First-principles data

PBEsol on HSE06 geometries predicts that the model's only Zn atom bonded to five O in the amorphous InGa3Zn2O8 in a stack of a-Al2O3/a-InGa3Zn2O8 stack (remark: atoms' shifts narrowly missed their lab check; one small model of the interface) has an initial-state Zn 2p binding-energy shift (relative to the mean line inside the amorphous InGa3Zn2O8) of 0.05 eV.